At the r²SCAN+rVV10 level, the band of the wag of SiH2 bonded to two O (mixed with the Si-O stretch of OH bonded to Si; one mode per cell) at the reacting site after the step O-SiH2I* + H2O → O-SiH2(OH)* + HI (earlier: SiH2I2 binds at O-H and loses I as HI) on α-cristobalite SiO2(101) with 4.9 single silanols per nm² (1.6 nm² cell) (remark: the product may have lower forms) shows a share of the named motion in the band of 52 %.
According to r²SCAN+rVV10, the band of the umbrella of CH3 bonded to C (mixed with the wag of CH2 bonded to C and N; one mode per cell) at the reacting site after the step Si-H* + Hf(NEtMe)4 → Si-NEtMe* + HfH(NEtMe)3 on Si(100)-(2×1), with one H on each dimer atom (1.2 nm² cell) (remark: the product may have lower forms) has a share of the named motion in the band of 54 %.